crystal	symmetry	method	ρ$_{calc}$ [g/cm³]	energy relative to competing phases [meV/atom]	atomization energy per atom [eV per atom]
Bi24TiSb7Te48	Cm	r2SCAN+rVV10	7.02	58	2.77